Calculated properties

| compound | system | functional | remark | change in the electron barrier on polarization switching (pointing away from the electrode minus toward it) [eV] | effective screening length [Å] |
|---|---|---|---|---|---|
| a shorted capacitor of wurtzite Zn0.67Mg0.33O (0001) between Al-ended RhAl(001) electrodes | 8 cation planes thick, ordered alloy with zigzag chains of the rarer cation, CsCl-type RhAl strained to fit the film, single domain | r2SCAN+rVV10 | this method missed its lab check; the electrode is strained by up to 5.8%; an interface reacted; a band edge is near the Fermi level in r2SCAN+rVV10, so carriers may spill into the film; includes any change in the interface's bonding | -0.60 | -0.031 |